Computed values

When Cs2FeBrF6 (space group I4/mmm) (+2.4% uniaxial strain along [110]) is calculated with LDA+U, the V/N is 18.6 Å³/atom.
When Ga5AlN6 (space group #25) is calculated with HSE06, the calculated band gap is 3.31 eV.
When Ga2Al3BAs6 (space group #8) ((010)-plane biaxial strain: +2.4%, cell clamped out of plane) is calculated with EV93, the m_e* is 0.15 m0.
When Sr2FeCrSe6 (space group Fm-3m) is calculated with PET-OMat-S (machine-learned potential), the Hill shear modulus is 3.70 GPa, the isotropic Young's modulus in the Voigt–Reuss–Hill (VRH) scheme is 10.82 GPa, the elastic stiffness coefficient c11 is 50.35 GPa, the elastic stiffness coefficient c12 is 42.64 GPa, the elastic stiffness coefficient c44 is 3.61 GPa and the ν (Hill average) is 0.460.
We ran PET-MAD-S 1.6 (machine-learned potential) on Y3GaSe2 (space group Immm) and found that its Hill shear modulus is 48.97 GPa, its isotropic Young's modulus in the Voigt–Reuss–Hill (VRH) scheme is 119.7 GPa, its ν (Hill average) is 0.222, its speed of sound (longitudinal, polycrystalline) is 5.004 km s⁻¹, its shear sound speed (polycrystalline) is 2.990 km s⁻¹ and its Θ_D (elastic) is 337.0 K.
We ran MACE-MPA-0 (machine-learned potential) on TaNiCo4 (space group #216) and found that its formation enthalpy is -0.10 eV atom⁻¹.
We ran rMS-RPBEl on Mg2CdI6 (space group #12) (at a pressure of 4 GPa) and found that its m_e* is 0.60 m0.
We ran SevenNet-0 (machine-learned potential) on Cs2KRuC6N6 (space group #225) and found that its formation enthalpy is -0.27 eV atom⁻¹.